Compound & Case & Method & Remark & Result \\
\hline
a Si dangling bond (backed by two Si and one O) with added S near the interface of SiO2 on Si0.75Ge0.25(001) strained to Si & 0.8 Å into the Si0.75Ge0.25 from interface 2 & HISS & one site in one model; a metastable level in HSE06; a lower structure may be missing; the passivant also bonds to other atoms; the same calculation in HSE06 missed its lab check & (+1/0) charge transition level above the VBM of Si$_{0.75}$Ge$_{0.25}$ 0.61 eV; (0/-1) charge transition level above the VBM of Si$_{0.75}$Ge$_{0.25}$ 0.57 eV \\
Si vacancy with added H near the interface of pseudomorphic Si0.75Ge0.25 on Si(001) & 3.4 Å from interface 1 on the Si$_{0.75}$Ge$_{0.25}$ side & TASK & one site in one model; the same calculation in HSE06 missed its lab check & (0/-1) charge transition level above the VBM of Si$_{0.75}$Ge$_{0.25}$ 0.26 eV \\